Crystal  Symmetry  Theory  Formation energy [eV per atom]
iron manganese germanide (Fe2MnGe)  P4/mmm  r²SCAN  -0.09